ωB97X-D3(BJ) gives the gas-phase oxidative addition RhCl(CO)2 + H2S → RhH(SH)Cl(CO)2 a Hirshfeld charge of the rhodium atom in the product of 0.32 e.